senarmontite (Sb₂O₃) | PBE | density: 5.00 g/cc | ΔE vs. competing phases: 5 meV per atom | E_coh: 4.23 eV per atom [measured: density = 5.58 g/cm³ (senarmontite); Sb2O3 (phase not stated): cohesive energy = 4.0547 eV per atom (0 K)]